Computed values

crystal  system  method  shortest B–O distance [Å]
gaseous B(OiPr)3⁺  doublet, rearranged, cation of: triisopropoxyborane  ωB97X-D3(BJ)  1.320